According to DD-PBE0 on HSE06 geometries, a nearest-neighbor Mg_{Si}–B_{Si} pair in beta-silicon nitride (charge 0, spin 1/2, about C1 symmetry, nucleus: N with 1 N at 1.44 Å and 3 Si at 1.88 to 2.03 Å, 1.44 Å from the atom with the most spin) has a ¹⁴N Fermi contact hyperfine constant of -2.84 MHz, a nitrogen-14 anisotropic hyperfine parameter (A∥ − a)/2 of 3.35 MHz, a C_Q(¹⁴N) of 3.94 MHz and a Voronoi spin population of the atom of 0.051 electrons. At the HSE06 level, a zinc substitutional on boron in BN (F-43m, no. 216) (charge 0, spin 1/2, about C3v symmetry, nucleus: N with 3 B at 1.53 Å and 1 Zn at 1.86 Å, with the most spin) shows a ¹⁴N Fermi contact hyperfine constant of 17.6 MHz, a nitrogen-14 anisotropic hyperfine parameter (A∥ − a)/2 of 23.0 MHz, a C_Q(¹⁴N) of 2.07 MHz, an asymmetry parameter η of 0.00, a Voronoi spin population of the atom of 0.397 electrons and an integrated s spin density inside the atomic PAW sphere of 0.012 electrons.